First-principles data

DFT (r2SCAN) gives SrTiIr in P4/nmm a lattice constant a of 4.276 Å, a lattice constant c of 8.412 Å, a density of 7.077 g/cm³, a mean distance to the nearest neighbour of 2.801 Å and a shortest distance between two atoms of 2.528 Å.

DFT (r2SCAN) predicts that TaW₂MoAs₆ in Cm has a lattice constant a of 13.32 Å, a lattice constant b of 3.341 Å and a lattice constant c of 9.639 Å.

DFT (r2SCAN) predicts that the As_Si defect (next to 4 Nb, 9 Si and 1 Ti) in TiNb₂Si₆ in C222 (1-in-24 replacement) has a lattice constant a of 4.769 Å, a lattice constant b of 8.292 Å, a lattice constant c of 6.573 Å, a mean distance from the doped site to its 14 nearest neighbours of 2.873 Å and a change in volume per atom of 0.436 %.

DFT (r2SCAN) predicts that ordered GaP₀.₈₇₅As₀.₁₂₅ in P1 has a lattice constant a of 3.873 Å, a lattice constant b of 8.666 Å and a lattice constant c of 10.24 Å.

DFT (r2SCAN) predicts that the Si_As defect in BaMgAsF in P4/nmm (1-in-8 replacement) has a lattice constant a of 4.387 Å, a lattice constant c of 9.708 Å, a mean distance from the doped site to its 4 nearest neighbours of 2.714 Å and a change in volume per atom of 0.594 %.

DFT (r2SCAN) gives manganese tungsten oxide in Cmcm (remark: not the ground state) a lattice constant a of 5.870 Å, a lattice constant b of 8.754 Å and a lattice constant c of 6.601 Å.

DFT (r2SCAN) gives the Cd_Mg defect in Mg₂YPd₅ in I4/mmm (1-in-8 replacement) a lattice constant a of 4.204 Å, a lattice constant c of 14.97 Å, a mean distance from the doped site to its 12 nearest neighbours of 2.824 Å and a change in volume per atom of 0.599 %.

DFT (r2SCAN) gives the Al_Zn defect in ordered Mg₀.₂₅Cd₀.₂₅Zn₀.₅S in I4̄2m (1-in-8 replacement) a lattice constant a of 5.583 Å, a lattice constant c of 11.26 Å, a mean distance from the doped site to its 4 nearest neighbours of 2.296 Å and a change in volume per atom of 1.204 %.